First-principles data

* amorphous 54SnO₂–26HfO₂–12SiO₂–8WO₃ (mol%): r2SCAN (remark: a learned potential made the glass) ε_s 13.2
* amorphous Al₀.₅₉Si₀.₂₂La₀.₁₉O₀.₆₄₄N₀.₆₄₄: r2SCAN (remark: a learned potential made the glass) ε_s 12.0
* amorphous Ge₃₅Se₃₈Te₂₇: r2SCAN (remark: a learned potential made the glass) ε_s 14.9
* amorphous 86TiO₂–8BaO–6ZrO₂ (mol%): r2SCAN (remark: a learned potential made the glass) ε_s 29.6
* amorphous Hf₀.₅₅Al₀.₂₃Si₀.₂₂O₁.₁₉₁N₀.₄₆₃: r2SCAN (remark: a learned potential made the glass) ε_s 14.9
* amorphous Si72N16H12 at 2.440 g/cm³: r2SCAN (remark: a learned potential made the glass) ε_s 16.4
* amorphous 78.8ZrO₂–12.7Y₂O₃–8.5La₂O₃ (mol%): r2SCAN (remark: a learned potential made the glass) ε_s 23.4
* amorphous SiO₁.₂₁₇N₀.₅₂₂: r2SCAN (remark: a learned potential made the glass) ε_s 5.02
* amorphous Si₄₀As₂₉Se₃₁: r2SCAN (remark: a learned potential made the glass) ε_s 9.50
* amorphous 37B₂O₃–43.8SiO₂–19.2ZnO (mol%): r2SCAN (remark: a learned potential made the glass) ε_s 4.79
* amorphous 64.1SnO₂–27.2ZnO–4.9In₂O₃–3.8Ga₂O₃ (mol%): r2SCAN (remark: a learned potential made the glass) ε_s 15.2
* amorphous 80SnO₂–20SiO₂ (mol%): r2SCAN (remark: a learned potential made the glass) ε_s 12.3
* amorphous Si₀.₉₃Zr₀.₀₇O₀.₄₂₈N₁.₀₄₈: r2SCAN (remark: a learned potential made the glass) ε_s 8.96
* amorphous Ge₃₀Se₅₅Te₁₅: r2SCAN (remark: a learned potential made the glass) ε_s 10.5
* amorphous Si31Zr24Al23Ba22 oxide: r2SCAN (remark: a learned potential made the glass) ε_s 10.9
* amorphous Ge₁₇Se₅₇S₂₀Te₆: r2SCAN (remark: a learned potential made the glass) ε_s 7.61
* amorphous N54Si46 at 2.934 g/cm³: r2SCAN (remark: a learned potential made the glass) ε_s 11.3
* amorphous Si79Ge21 oxide: r2SCAN (remark: a learned potential made the glass) ε_s 4.20
* amorphous 24.2In₂O₃–32.3SiO₂–32.3SnO₂–11.2ZnO (mol%): r2SCAN (remark: a learned potential made the glass) ε_s 12.7
* amorphous Hf₀.₇₃Al₀.₂₇O₀.₉₃₂N₀.₆₂₂: r2SCAN (remark: a learned potential made the glass) ε_s 20.2
* amorphous 45Ta₂O₅–45Y₂O₃–10Al₂O₃ (mol%): r2SCAN (remark: a learned potential made the glass) ε_s 17.8
* amorphous Si₀.₇₃Ba₀.₂₇O₁.₀₁₄N₀.₄₇₇: r2SCAN (remark: a learned potential made the glass) ε_s 9.34
* amorphous Al59Y29Hf12 oxide: r2SCAN (remark: a learned potential made the glass) ε_s 12.6
* amorphous As43Sb10Te30Se17: r2SCAN (remark: a learned potential made the glass) ε_s 24.7